{"formula": "Si: the Si(001) surface with 2 B and 4 H added, structure 7fece4", "xc": "DFT-r2SCAN", "E − E_initial [eV]": -4.89}